We ran HSE06 on r2SCAN geometries on an O atom (bonded to 3 Ga; 2.56 Å from the defect) at an O vacancy holding two H (charge 0; as two H on metals; the missing O was bonded to 1 In and 3 Ga; nearest metals Ga at 2.1 Å, Ga at 2.1 Å, In at 2.3 Å, Ga at 2.8 Å and In at 3.5 Å) in amorphous ternary oxide containing indium and gallium in a mole ratio of 1 to 5 (remark: such values missed their lab check; a learned potential made the glass) and found that its quadrupole coupling C_Q of ¹⁷O is 6.38 MHz.

We ran DFT (r2SCAN) on an O atom (bonded to 2 Ga and 1 Zn; 2.92 Å from the defect) at an O vacancy holding one H (charge -1; as H on metal; the missing O was bonded to 1 Ga and 2 Zn; nearest metals Ga at 1.8 Å, Zn at 2.0 Å, Zn at 2.7 Å, Ga at 3.0 Å and Ga at 3.3 Å) in a-InGaZnO4 obtained at a quenching rate of 3 K ps⁻¹ (remark: such values missed their lab check; a learned potential made the glass; metals trap two of the electrons, and in HSE06 such forms are almost never as stable as charge +1; includes a lasting rearrangement of the glass) and found that its quadrupole coupling C_Q of ¹⁷O is 5.58 MHz and its field-gradient asymmetry η is 0.23.

When an O atom (bonded to 1 In and 3 Zn; to 1 In and 2 Zn without the defect; 3.60 Å from the defect) at an O vacancy holding one H (charge -1; as H on metal; the missing O was bonded to 3 In and 1 Zn; nearest metals Zn at 1.8 Å, In at 2.2 Å, In at 2.7 Å, In at 2.8 Å and In at 3.4 Å) in amorphous indium gallium zinc oxide with an atomic ratio of In:Ga:Zn = 2:1:1 is calculated with LAK on r2SCAN geometries (remark: such values missed their lab check; a learned potential made the glass; it may ionize in a larger cell; metals trap two of the electrons, and in HSE06 such forms are almost never as stable as charge +1), the quadrupole coupling C_Q of ¹⁷O is -2.29 MHz.

We ran HSE06 on r2SCAN geometries on an O atom (bonded to 2 In and 2 Ga; 2.92 Å from the defect) at an O vacancy (charge 0; the missing O was bonded to 3 In and 1 Zn; nearest metals In at 1.9 Å, In at 2.2 Å, Zn at 2.3 Å, In at 2.3 Å and Zn at 3.2 Å) in amorphous indium gallium zinc oxide with an atomic ratio of In:Ga:Zn = 4:2:3 (remark: such values missed their lab check; a learned potential made the glass; it may ionize in a larger cell) and found that its quadrupole coupling C_Q of ¹⁷O is 2.54 MHz.

We ran r2SCAN with semicore states on an O atom (bonded to 3 In and 1 Ga at 2.03 to 2.18 Å) in amorphous ternary oxide containing indium and gallium in a mole ratio of 1 to 1 (defect-free, melt-quenched sample 4) (remark: such values missed their lab check; a learned potential made the glass) and found that its quadrupole coupling C_Q of ¹⁷O is 2.10 MHz.

We ran DFT (r2SCAN) on an O atom (bonded to 1 In and 2 Ga at 1.87 to 2.16 Å) in amorphous indium gallium zinc oxide with an atomic ratio of In:Ga:Zn = 2:2:1 (defect-free, melt-quenched sample 1) (remark: such values missed their lab check; a learned potential made the glass) and found that its quadrupole coupling C_Q of ¹⁷O is 5.65 MHz and its field-gradient asymmetry η is 0.56.

When an O atom (bonded to 3 In; 2.63 Å from the defect) at an O vacancy (charge +2; the missing O was bonded to 4 In; nearest metals In at 2.2 Å, In at 2.3 Å, In at 2.3 Å, In at 2.7 Å and In at 3.6 Å) in In2O3 (amorphous) is calculated with LAK on r2SCAN geometries (remark: such values missed their lab check; a learned potential made the glass; includes a lasting rearrangement of the glass), the quadrupole coupling C_Q of ¹⁷O is 4.60 MHz.

When an O atom (bonded to 3 In at 2.08 to 2.14 Å) in amorphous indium gallium zinc oxide with an atomic ratio of In:Ga:Zn = 2:3:1 (defect-free, melt-quenched sample 1) is calculated with DFT (r2SCAN) (remark: such values missed their lab check; a learned potential made the glass), the quadrupole coupling C_Q of ¹⁷O is 3.23 MHz and the field-gradient asymmetry η is 0.56.